Calculated properties

- LuScTi₄Co₆ [I4/mmm, no. 139], at 2.5 GPa: DFT (r2SCAN) calculated band gap 0.0 eV
- AuCuHgSiS₄ [I-4, no. 82]: rSCAN calculated band gap 0.4 eV